Calculated properties

| Compound | Symmetry | System | Theory | Remark | Result |
|---|---|---|---|---|---|
| reaction SiOC(CH3)(CHC(CH3)(O))* → acac* + Si* on Co/Si-terminated CoSi(100) | - | acac: acetylacetonate | RPBE//rev-vdW-DF2 | - | activation barrier from the adsorbed reactant 0.73 eV |
| the gas-phase reaction HCl + cyclo[CH2SiH2CH2SiH2] → CH3SiH2CH2SiH2Cl | - | second reactant: a molecular model of a carbosilane ring of two Si; surface modeled: a low-k organosilicate | ωB97X-D3(BJ) | - | activation entropy at 298 K and 1 bar (from separated reactants, singlet path) -133.5 J/(mol K); zero-point contribution to the activation enthalpy (from separated reactants, singlet path) 5.8 kJ/mol |
| gaseous HF | - | name: hydrogen fluoride | PBE0-D3(BJ)//ωB97X-D3(BJ) | - | vertical ionization energy 16.06 eV |
| metathesis reaction NbI5 + BH3 → NbHI4 + BH2I in the gas phase | - | - | ωB97M-V//ωB97X-D3(BJ) | not checked against measurements | reaction enthalpy at 298 K -3.8 kJ/mol; Gibbs energy of reaction at 100 °C and 1 bar -13.6 kJ/mol; Gibbs energy of reaction at 200 °C and 1 bar -16.6 kJ/mol; Gibbs energy of reaction at 300 °C and 1 bar -19.6 kJ/mol; Gibbs energy of reaction at 400 °C and 1 bar -22.7 kJ/mol |
| HBr adsorbed on TiN(111) with O occupying all sites of the next N layer | - | coverage 1.08 per nm², intact | r2SCAN+rVV10 | an idealized termination | net Bader charge on the adsorbate 0.00 e; work function change on adsorption 0.37 eV |
| α-cristobalite SiO2(101) with single silanols (one OH per surface Si) at 4.9 per nm² | - | reaction O-ZrCl3* + H2O + H2O → O-ZrCl2(OH)* + HCl + H2O (co-reactant's ligand exchange; following O-H* + ZrCl4 → O-ZrCl3* + HCl; the grafted Zr is bonded to one O and one OH of the surface), 1.63 nm² cell | r2SCAN+rVV10 | - | zero-point correction to the activation barrier (from the adsorbed state) -0.18 eV; zero-point correction to the transition-state energy (relative to the separated reactants) 0.06 eV; zero-point correction to the co-adsorption energy of both molecules before reaction 0.24 eV; zero-point correction to the reaction energy (from the separated reactants to the separated products) -0.09 eV |
| Si(100)-(2×1) with two H per dimer, one on each dimer atom | - | 3-hexyne adsorbed, 1.18 nm² cell | rev-vdW-DF2//r2SCAN+rVV10 | not checked against measurements | molecular adsorption energy (negative if bound) -0.37 eV |
| polar orthorhombic (space group No. 29) ZrO2 co-substituted with Y (6.25% of cation sites) and Gd (6.25% of cation sites) plus compensating O-site vacancies (3.12% of O sites) | - | stress-free, one quasi-random Zr28Y2Gd2O62 cell | GGA-PBEsol | not checked against measurements; a more distorted form of the stress-free polar phase is lower | lattice constant a 5.273 Å; lattice constant b 5.094 Å; lattice constant c 5.146 Å |
| amorphous Si3N4 with 4.3×10¹⁴ cm⁻² NH2 and 4.3×10¹⁴ cm⁻² NH | - | MoO2Cl2 adsorbed on a full inhibitor layer of butyltrihydroxysilane (bound by Si(nBu)(OH)3 + NH2* → SiC4H11O3* + NH3; 3.4 per nm²), less one molecule per cell,, 1.16 nm² cell | transition-state theory on HSE06-D3(BJ)//r2SCAN+rVV10 | not checked against measurements; one patch of a glass that a learned potential made; the reference layer relaxed to a lower form; the slab has a lower form; with estimated vibrations | Arrhenius activation energy of molecular desorption (400 °C) 1.34 eV; log10 of the rate constant of molecular desorption in s⁻¹ (250 °C) 5.1; log10 of the rate constant of molecular desorption in s⁻¹ (400 °C) 8.1; log10 of the rate constant of molecular desorption in s⁻¹ (550 °C) 9.9 |
| gas-phase reaction AlMe2(StBu) → AlMe2(SH) + Me2C=CH2 | - | - | transition-state theory on ωB97M(2)//PBE0-D3(BJ) | not checked against measurements | log10 of the high-pressure rate constant in s⁻¹ (200 °C) -12.5; log10 of the high-pressure rate constant in s⁻¹ (300 °C) -7.8; log10 of the high-pressure rate constant in s⁻¹ (400 °C) -4.5 |
| bare (0001) face of ruthenium | - | reaction Hf(OiPr)4 → C12H27HfO4* + H* (by C-H scission; Hf(OiPr)4 = tetraisopropoxohafnium) at a full inhibitor layer of butanethiol (bound by BuSH → C4H9S* + ½ H2; 5.7 per nm²), 1.57 nm² cell | rev-vdW-DF2//r2SCAN+rVV10 | not checked against measurements; from a constrained structure, not a true saddle; the inhibitors move aside, over an unknown barrier | transition-state energy (relative to the separated reactants) 3.35 eV; activation barrier (from the adsorbed state) 4.07 eV; shift of the transition-state energy by the inhibitor (inhibited less uninhibited surface, each at its best site) 5.40 eV |
| protolytic cleavage of a ligand from IrF6 by (CH3)3CNH2 yielding Ir((CH3)3CNH)F5 and HF in the gas phase | - | - | PBE0-D3(BJ)//ωB97X-D3(BJ) | the same calculation in ωB97M-V missed its lab check on activation energies; strong spin-orbit coupling is left out | activation enthalpy at 298 K (from separated reactants, doublet path) 45.6 kJ/mol |
| one added water molecule (whole or as two hydroxyls) in amorphous In-Ga oxide (In:Ga = 2:1) | - | charge 0, as two hydroxyls, with O bonded to Ga at 2.00 Å, In at 2.18 Å, In at 2.24 Å, and O bonded to In at 2.27 Å, In at 2.27 Å, In at 2.39 Å | r2SCAN meta-GGA | a learned potential made the glass | highest harmonic wavenumber of the defect's atoms, with the host held 3669 cm-1; mean Bader charge of that O -1.27 e |
| non-crystalline In–Ga–Zn oxide with [In]:[Ga]:[Zn] = 1:1:4 | - | Zn atom (bonded to 4 O; 3.57 Å from the defect) at an O vacancy holding one H (charge -1; as H on metal; the missing O was bonded to 1 In, 1 Ga and 1 Zn; nearest metals Ga at 2.0 Å, In at 2.1 Å, Zn at 2.4 Å, In at 3.2 Å and Zn at 3.5 Å) | r2SCAN meta-GGA | such values missed their lab check; a learned potential made the glass; it may ionize in a larger cell; metals trap two of the electrons, and in HSE06 such forms are almost never as stable as charge +1 | quadrupole coupling C_Q of ⁶⁷Zn -9.3 MHz; field-gradient asymmetry η 0.87 |
| a-Ta2O5 with a surface OH coverage of 4.7 per nm² | - | bis(ethylbenzene)molybdenum adsorbed, 1.27 nm² cell, gas at 10 Pa | transition-state theory on optB88-vdW//r2SCAN+rVV10 | not checked against measurements; crowded by its periodic images; one patch of a glass that a learned potential made; the slab has a lower form | log10 of the equilibrium fractional coverage by the intact molecule, ignoring reactions (250 °C) -0.5 |
| the gas-phase ion-pair formation e⁻ + CBrI3 → CBrI2⁺ + I⁻ + e⁻ | - | - | ωB97M-V//ωB97X-D3(BJ) | not checked against measurements | thermochemical threshold energy at 0 K 6.24 eV |
| low-density amorphous InGaZnO4 (mass density 5.53 g/cm³) containing an Cl_i defect | - | at a site where it rests at charge -1 as a chloride ion, with Cl bonded to Ga at 2.37 Å, Zn at 2.43 Å, Fermi level at the conduction band minimum, against ½Cl2 | r2SCAN meta-GGA | a learned potential made the glass; not checked against measurements; one site in one model | formation energy (charge -1) -0.98 eV |
| Pd5In3 | Pbam | r2SCAN structure, axes c < a < b | r2SCAN + SOC | - | ballistic conductance per area (across the (111) plane) 0.482 ×10¹⁵ S/m² |
| transition state of the gas-phase silylation MoO2(acac)2 + SiH4 → MoO2(SiH3)(acac) + Hacac | - | singlet path; Hacac: acetylacetone (enol), acac: acetylacetonate | ωB97X-V | - | Mo-O distance (breaking bond) 2.13 Å; Mo-O Mayer bond order (breaking bond) 0.41; H-Si distance (breaking bond) 1.76 Å; H-Si Mayer bond order (breaking bond) 0.35; Mo-Si distance (forming bond) 2.85 Å; Mo-Si Mayer bond order (forming bond) 0.58 |
| W(110) surface, no adsorbates or surface termination groups | - | reaction aniline → NHPh* + H* (dissociative adsorption), 1.13 nm² cell | transition-state theory on r2SCAN+rVV10 | this method missed its lab check on barriers | log10 of the rate constant of crossing the barrier in s⁻¹ (from the adsorbed state, 100 °C) 3.2; log10 of the rate constant of crossing the barrier in s⁻¹ (from the adsorbed state, 200 °C) 5.4; log10 of the rate constant of crossing the barrier in s⁻¹ (from the adsorbed state, 300 °C) 6.8; log10 of the rate constant of crossing the barrier in s⁻¹ (from the adsorbed state, 400 °C) 7.8 |
| net ALD reaction MoBr4(g) + 8 SiH3Cl(g) → MoSi2(s) + 12 H2(g) + 4 SiCl2(g) + 2 SiBr2(g) | - | - | ωB97M(2) with measured sublimation enthalpies and rev-vdW-DF2's formation energy of the solid | the same calculation in ωB97M-V missed its lab check | reaction enthalpy at 298 K 4.08 eV |
| In3AlAs4 | P-43m | magnesium on the aluminum site, an ordered alloy | HSE06 hybrid DFT | not checked against measurements | highest stable charge 0.00 e; lowest stable charge -1 e |
| two Sc atoms substituting for Al, paired, at the 180° domain wall on (21-30) in wurtzite AlN | - | an IDB* with a kink every 2½ cells, whose step moves those kinks, charge 0, defect at (0.333, 0.667, 0) and (-0.333, 0.333, 0.5) of the non-polar parent's cell, one defect per 82 Å² of wall | PBEsol on r2SCAN+rVV10 geometries | not checked against measurements | highest overall climb for the wall to pass the defect (easier direction) 1.042 eV; highest overall climb for the wall to pass the defect (harder direction) 1.042 eV; barrier for the same area of wall without the defect 0.940 eV |
| reaction C2H6* → 2 CH3* on N-terminated ε-TaN(10-11) | - | - | RPBE//rev-vdW-DF2 | - | activation barrier from the adsorbed reactant 2.06 eV; energy of the transition state relative to the gas-phase reactant 2.04 eV |
| gas-phase dissociation RhCp(CO)(CNMe)⁻ → RhCp(CO) + CNMe⁻ (as loosely held pieces) | - | CNMe: methyl isocyanide | ωB97M-V//ωB97X-D3(BJ) | not checked against measurements; a ground state's spin is unsure | dissociation energy at 0 K 2.49 eV |
| Co | P63/mmc | random distribution of interstitial carbon, 6.2 per 100 lattice sites, begun with parallel moments, atoms at rest, averaged over directions, two spin channels in parallel | LDA + Kubo-Greenwood on PBEsol geometries | not checked against measurements; spin mixing could raise it; functionals differ widely on it | residual resistivity 26.8 μΩ cm; residual resistivity per defect concentration 4.3 μΩ cm per % of sites |
| (111) surface of CaF2 | - | ligand transfer F* + HBr → Br* + HF, which hands Br to a top Ca atom (originally bonded to 7 F), 1.52 nm² cell | r2SCAN+rVV10 | - | length of the new Br-Ca bond in the product 2.97 Å |
| Cu(111) (clean surface) | - | ordered monolayer of the thiol C18H38S (R-SH → RS* + ½ H2, R = octadecyl), 5.21 molecules per nm², 2 per cell | rev-vdW-DF2 | not checked against measurements; without the metal adatoms that real thiolates bind | reaction energy per molecule (from the uncoated surface and the gas, negative if favourable) -2.57 eV; reaction energy per area (from the uncoated surface and the gas, negative if favourable) -13.4 eV/nm² |
| amorphous Ga-Zn oxide (Ga:Zn = 1:1) | - | Zn atom (neighbours O at 1.98, 2.01, 2.08 and 2.14 Å; nearest metal Ga at 2.91 Å; 2.14 Å from the defect) at an O vacancy (charge +1; the missing O was bonded to 2 Ga and 1 Zn; nearest metals Ga at 1.8 Å, Zn at 2.1 Å, Ga at 2.6 Å, Zn at 3.2 Å and Ga at 3.5 Å) | LAK on r2SCAN geometries | not checked against measurements; a learned potential made the glass; the isotropic part lacks core polarization; this form is never the stable one in HSE06 | isotropic ⁶⁷Zn hyperfine coupling 42.3 MHz; principal ⁶⁷Zn hyperfine value (smallest in size) 37.4 MHz; principal ⁶⁷Zn hyperfine value (middle in size) 39.5 MHz; principal ⁶⁷Zn hyperfine value (largest in size) 50.1 MHz |
| clean silicon (001) 2×1 surface under an equibiaxial in-plane strain of +3.0% | - | reaction Sb (second layer) + Si (top layer) → Sb (top layer) + Si (second layer) (direct exchange between the top two layers; the two bonded atoms swap places directly, with no adatom or vacancy to help), 2.51 nm² cell | r2SCAN+rVV10 | a bare dimer is flat rather than buckled in some state; its electronic state is in doubt; on this stretched face a flat dimer may be lower | zero-point correction to the activation barrier -0.01 eV; zero-point correction to the reaction energy 0.02 eV |
| non-crystalline In–Ga–Zn oxide with [In]:[Ga]:[Zn] = 1:3:2 | - | Ga atom (bonded to 4 O at 1.80 to 1.92 Å), defect-free, quenched sample 2 | r2SCAN with semicore states | such values missed their lab check; a learned potential made the glass | quadrupole coupling C_Q of ⁷¹Ga -21.1 MHz |
| ZnEt2 adsorbed on bare monoclinic HfO2(-111) | - | coverage 0.76 per nm², intact | r2SCAN+rVV10 | - | net Bader charge on the adsorbate 0.00 e; vacuum level shift on adsorption -0.29 eV |